First-principles data

Formula	Symmetry	Case	Functional	Result
orthorhombic BiSrO₂Br (130) surface	#63	BiO₂Br termination above Sr, from the bulk band edges	HSE06	electron affinity 1.56 eV
GaN	-	Be_Ga–Be_Ga complex	r2SCAN	binding energy (positive if they attract) (Be_Ga(-1) + Be_Ga(0) → Be_Ga–Be_Ga(-1)) 0.26 eV; binding energy (positive if they attract) (Be_Ga(-1) + Be_Ga(-1) → Be_Ga–Be_Ga(-2)) -0.54 eV
monoclinic Zn₄P₆S₁₈	#12	-	r²SCAN+rVV10	layer thickness between outermost nuclei 4.60 Å; layer spacing in the crystal 6.50 Å; shortest contact between layers 3.51 Å
monoclinic Al₃Dy₂Si₂ (010) surface	#12	Al3Dy2Si2 termination above Al3Dy2Si2	r2SCAN	outer atoms move out from slab middle (Dy) 0.03 Å; outer atoms move out from slab middle (Si) 0.14 Å